Simulation summary

Formula; Symmetry; System; Functional; Mean density of states in a window of roughly ±0.4 eV centred on EF [states/eV per atom]
trigonal NiMoAl₁₀; P312; (0001) biaxial strain, ε = -1.5%; DFT (LDA); 0.494